Computed values

(111) face of bare rhodium, ordered monolayer of the sulfonic acid C8H18O3S (R-SO3H → RSO3* + ½ H2, R = octyl) / rev-vdW-DF2 (remark: not checked against measurements; a small difference, which magnifies errors) / reaction energy per added molecule (on going from 3.22 to 4.02 per nm², negative if favourable) -1.9 eV / reaction energy per added molecule (on going from 4.02 to 4.60 per nm², negative if favourable) -1.9 eV
hydroxylated wurtzite ZnO(0001), with 5.6 bridging OH per nm², ordered monolayer of the aminosilane C14H16F17NSi (O-H* + R-SiMe2(NMe2) → O-SiMe2R* + HNMe2, R = 1H,1H,2H,2H-perfluorodecyl), 2.22 × 10¹⁴ molecules/cm², 2 per cell / rev-vdW-DF2 (remark: not checked against measurements; the polar slab has an unscreened field) / reaction energy per molecule (from the uncoated surface and the gas, negative if favourable) -1.43 eV / reaction energy per area (from the uncoated surface and the gas, negative if favourable) -3.2 eV/nm²
Al(C2H5)Cl adspecies on the Al termination of Ni2Al3(10-11) / r2SCAN+rVV10//rev-vdW-DF2 (remark: the same calculation in rev-vdW-DF2 missed its lab check) / formation energy (against Al(s), CH4(g), HCl(g) and H2(g)) -0.88 eV
second transition state of OH⁻-induced Ge-Ge bond cleavage in the Ge cluster model Ge(GeH3)(OH)F-GeH3 in aqueous solution, 3 further explicit waters, etchant at 1 mol/L, associative path; at this point: Ge-Ge breaks / B3LYP-D4/C-PCM / Ge-Ge distance (bond to the leaving group) 3.537 Å / magnitude of the imaginary frequency 41 cm-1
4H-silicon carbide, Be replacing Si, 4H polytype, charge 0, spin 1, on the hexagonal site of Si, about Cs symmetry, nucleus: Si with 4 C at 1.87 to 1.89 Å, 1.87 Å from the atom with the most spin, mean of 2 alike / PBEsol on HSE06 geometries (remark: the isotropic part lacks core polarization) / isotropic ²⁹Si hyperfine coupling a 6.92 MHz / axial ²⁹Si hyperfine coupling b (A∥ = a + 2b) 0.12 MHz
HF/α-Al2O3(1-102) adsorption system (12.3 molecules nm⁻², initially clean surface), periodic surface cell, 1.22 nm² in area / r2SCAN+rVV10 (remark: a rebuilt layer, which a real surface needn't reach; from a provisional projection) / mean ICOHP of the intact back bonds to O before the modification (surface Al bonded to 1 F of the added atoms) -4.74 eV / mean ICOHP of the intact back bonds to O after the modification (surface Al bonded to 1 F of the added atoms) -5.02 eV
otherwise adsorbate-free InN(10-10) surface, reaction NH3(g) + CH3* → NH2* + CH4(g) (exchange with a surface group; the molecule's H atom bonds to the surface group's C atom, and the rest of the molecule stays on the surface) at a surface In atom, neighbouring N site occupied by H, cell area 1.61 nm² / r2SCAN+rVV10 (remark: not checked against measurements) / adsorption energy before reaction (negative if bound) -1.52 eV / reaction energy (from the separated reactants to the separated products) -0.70 eV / reaction energy (from the separated reactants to the adsorbed products, before desorption) -0.65 eV
bare (10-10) surface of GaN, ordered monolayer of the phosphonic acid C4H11O3P (R-PO(OH)2 → RPO3H* + H*, R = butyl, H* on a surface anion), 3.04 × 10¹⁴ molecules/cm², 1 per cell / rev-vdW-DF2 (remark: this kind of calculation missed its lab check; protons moved, so the layer isn't quite the equation's product) / monolayer thickness (from the uncoated surface's top atom to the molecules', not counting H) 5.4 Å
amorphous multicomponent oxide with In, Ga and Zn cations in a mole ratio of 1:1:4, Zn atom (bonded to 4 O; 3.87 Å from the defect) at an O vacancy holding two H (charge 0; as two H on metals; the missing O was bonded to 2 In and 2 Zn; nearest metals In at 2.0 Å, Zn at 2.1 Å, Zn at 2.2 Å, In at 2.9 Å and Ga at 3.1 Å) / r2SCAN (remark: such values missed their lab check; a learned potential made the glass) / quadrupole coupling C_Q of ⁶⁷Zn 30.1 MHz / field-gradient asymmetry η 0.85
(0001) face of bare cobalt, ordered monolayer of the thiol C6H5F9S (R-SH → RS* + ½ H2, R = 1H,1H,2H,2H-perfluorohexyl), 3.81 × 10¹⁴ molecules/cm², 2 per cell / rev-vdW-DF2 (remark: this kind of calculation missed its lab check; such changes were mostly too negative) / change in work function on coating 0.34 eV
the aqueous cleavage of the Si-Ge bond of SiH2(GeH3)-GeH3 (a cluster model of SiGe) by HF, 6 further explicit waters, etchant at 1 mol/L, associative path / ωB97M-V/SMD//B3LYP-D4 (remark: this method missed its lab check; the change with temperature is unreliable; rough, as its top isn't a saddle; ωB97M-V's barriers for Ge and SiGe are far above those from measured etch rates) / Gibbs energy barrier at 80 °C (largest rise from the reactants or any minimum reached first) 96.5 kJ/mol / log10 of the Eyring rate per bond in s⁻¹ (80 °C, 1 mol/L of etchant) -1.4
HfZrO4 [Pc], La on Zr's site next to a vacancy of O, polar orthorhombic phase, Hf and Zr in alternate (001) planes, charge 0, spin 1/2, on the O site with 1 Hf and 2 Zr at a mean 2.11 Å, about C1 symmetry, nucleus: O with 2 Zr at 2.05 to 2.28 Å and 2 Hf at 2.13 to 2.25 Å, 5.48 Å from the atom with the most spin / r2SCAN on HSE06 geometries (remark: in a test radical the isotropic part was over 25% off the all-electron value) / isotropic ¹⁷O hyperfine coupling a -9.88 MHz / axial ¹⁷O hyperfine coupling b (A∥ = a + 2b) -1.81 MHz
pristine Si(100) in the p(2×2) asymmetric-dimer structure, band of the antisymmetric C-H stretch of CH3 bonded to N (the higher in wavenumber of 2 such; 2 modes per cell) at the reacting site after the step SiMe3(NMe2) → SiMe3* + NMe2*, computational cell 1.2 nm² in area / rev-vdW-DF2 (remark: not checked against measurements; the product may have lower forms) / infrared intensity (per cell, field normal to the surface) 9.8 km/mol
single Ru adatom on Ta(110) with Pb in a quarter of its top layer / transition-state theory on PBEsol with r2SCAN+rVV10's prefactor (remark: not checked against measurements; probably depends on the cell's size; the added element's arrangement is assumed) / rate per path of hopping in the easiest direction (25 °C) 1.8e-16 s⁻¹ / rate per path of hopping in the easiest direction (100 °C) 8.1e-11 s⁻¹ / rate per path of hopping in the easiest direction (250 °C) 0.00023 s⁻¹ / rate per path of hopping in the easiest direction (400 °C) 0.86 s⁻¹
Σ7(321)[-111] symmetric tilt GB of CsCl-type RuAl with P replacing Al, GB solute coverage = 1.0 atoms nm⁻² / r2SCAN + Landauer transport (remark: this method missed its lab check on pure metals' clean boundaries; may not be converged) / specific resistance added to the clean boundary's -0.070 fΩ m² / specific resistance 1.05 fΩ m² / mean electron reflection probability 58.9 % / Landauer conductance per area 0.5619 ×10¹⁵ S/m²
gaseous BMe2(AsH3), name: (arsine)dimethylboron / G0W0@ωB97X-D3(BJ)//ωB97X-D3(BJ) (remark: not checked against measurements) / binding energy of occupied level 13 (counted from the highest, with levels of like energy grouped) 21.4 eV / binding energy of occupied level 14 (counted from the highest, with levels of like energy grouped) 21.5 eV / binding energy of occupied level 15 (counted from the highest, with levels of like energy grouped) 21.6 eV / binding energy of occupied level 16 (counted from the highest, with levels of like energy grouped) 22.5 eV